crystal & system & theory & remark & length of the shortest aluminum–nitrogen bond [Å] & d_max(Al–N) [Å] \\
\hline
AlN(0001) with 75% NH2 and 25% NH3 on the top-layer Al sites & surface Al atom (bonded to 4 N; 1.8 Å below the surface's top heavy atom; one of 12 alike) & r²SCAN+rVV10 & the slab has an unscreened polarization field & 1.85 & 1.90 \\